We ran ωB97M-V/C-PCM//B3LYP-D4 on the aqueous cleavage of the Si-O bond of Si(OSiH3)(CH3)2-OSiH3 (a cluster model of a low-k organosilicate) by F⁻ (3 further explicit waters, etchant at 1 mol/L, direct path with no adduct) (remark: this method missed its lab check; the change with temperature is unreliable; a lower path may exist) and found that its lg(k/s⁻¹) per bond from Eyring theory at 80 °C and c(etchant) = 1 mol/L is -8.0.
When an O vacancy defect in hafnium(IV) silicate (space group I41/amd) (total spin moment of 1 μB in the +1 charge state and 0 μB in the 0 charge state) is calculated with HISS (remark: one charge is never the lowest (negative U); such barriers missed their lab check, and real ones can be far lower), the classical thermal barrier for electron capture from the 1D configuration-coordinate model, starting charge state +1 is 1.57 eV, the Marcus electron-capture barrier, q = +1 is 1.31 eV, the hole capture barrier E_b (classical, CCD, initial charge state q = 0) is 0.90 eV and the ΔE_b for h⁺ capture (Marcus), initial charge state 0 is 0.81 eV.